DFT results

KNaBi2 (P4/mmm, tetragonal) by r²SCAN+rVV10 -> volume 31 Å³ per atom
MgMnI5 (Cm, monoclinic) by r²SCAN+rVV10 -> volume 34 Å³ per atom
CaZn2 (P63/mmc, hexagonal) by r2SCAN meta-GGA -> volume 19 Å³ per atom
CsZnBi (P213, cubic) by DFT (PBE) -> volume 40 Å³ per atom
Ca3Sc2Ti3O12 (Ia-3d, cubic) by r2SCAN meta-GGA -> volume 13 Å³ per atom
Na2Pt(BO3)2 (R-3, rhombohedral) by r2SCAN meta-GGA -> volume 10 Å³ per atom
KZn2ReN4 (P3) by r2SCAN meta-GGA -> volume 16 Å³ per atom
Ba2BrCl3 (Pn-3m) by r²SCAN+rVV10 -> volume 34 Å³ per atom
Tl2CaS2 (R-3m, rhombohedral) by r²SCAN+rVV10 -> volume 27 Å³ per atom
HfZrSbI2 (P3m1) by r²SCAN+rVV10 -> volume 30 Å³ per atom
K5Ba5Cu12Te20 (P4mm, tetragonal) by r2SCAN meta-GGA -> volume 29 Å³ per atom
Cs2SnH2Cl4 (C2/m, monoclinic) by r²SCAN+rVV10 -> volume 29 Å³ per atom